First-principles data

Crystal  Symmetry  Case  Functional  Remark  Result
ZnYAsO  P4/nmm  oxygen vacancy  r²SCAN with HSE06 band edges  further charges may be stable  number of unpaired spins in charge state +2 0.00; number of unpaired spins in charge state +1 1; number of unpaired spins in charge state 0 0.00
Li₄SeO₅  C2/c  lithium self-interstitial  r²SCAN with HSE06 band edges  further charges may be stable  number of unpaired spins in charge state +1 0.00; number of unpaired spins in charge state 0 1
marcasite-type FeP2  Pnnm  Si on P's site  r²SCAN with HSE06 band edges  -  number of unpaired spins in charge state +1 0.00; number of unpaired spins in charge state 0 1; number of unpaired spins in charge state -1 0.00
Zn₂YLaAs₂O₂  P4mm  chromium substitutional on zinc  r²SCAN with HSE06 band edges  further charges may be stable  number of unpaired spins in charge state +1 3; number of unpaired spins in charge state 0 4; number of unpaired spins in charge state -1 5
Ga₂ZnS₄  P4̄2m  cobalt substitutional on zinc  r²SCAN with HSE06 band edges  further charges may be stable  number of unpaired spins in charge state +1 4; number of unpaired spins in charge state 0 3; number of unpaired spins in charge state -1 2
alpha-Mg₂C₃  -  silicon substitutional on carbon, at (x, y, z) = (0.21, 0.88, 0), Wyckoff 4g  r²SCAN with HSE06 band edges  -  number of unpaired spins in charge state +1 1; number of unpaired spins in charge state 0 0.00
SnSr₂  Pnma  boron substitutional on tin  r²SCAN with HSE06 band edges  -  number of unpaired spins in charge state 0 1; number of unpaired spins in charge state -1 0.00
GaPSeS₃  P1  selenium-on-sulfur antisite, position 1a, x/a = 0.15, y/b = 0.09, z/c = 0.74  r²SCAN with HSE06 band edges  further charges may be stable  number of unpaired spins in charge state +1 1; number of unpaired spins in charge state 0 0.00
In₂AgAsS₂  I4̄m2  arsenic-on-sulfur antisite  r²SCAN+rVV10 with HSE06 band edges  further charges may be stable  number of unpaired spins in charge state 0 1
Mg₃Te₂Se  Cc  selenium-on-tellurium antisite, position 4a, x/a = 0.39, y/b = 0.25, z/c = 0.64  r²SCAN+rVV10 with HSE06 band edges  -  number of unpaired spins in charge state +1 1; number of unpaired spins in charge state 0 0.00
Cu₆BaGe₂S₈  Pbcm  copper-on-germanium antisite, Wyckoff 4c, x = 0.01, y = 0.25, z = 0  r²SCAN with HSE06 band edges  further charges may be stable  number of unpaired spins in charge state 0 1; number of unpaired spins in charge state -1 2; number of unpaired spins in charge state -2 1; number of unpaired spins in charge state -3 0.00
MgCu₂O₄  I4₁/a  copper self-interstitial  r²SCAN with HSE06 band edges  further charges may be stable  number of unpaired spins in charge state +3 0.00; number of unpaired spins in charge state +2 1; number of unpaired spins in charge state +1 0.00